DFT results

MoCrO4 [Cmmm] / r2SCAN+U fit to orders / spin-wave stiffness by the fit to orders 136 meV Å²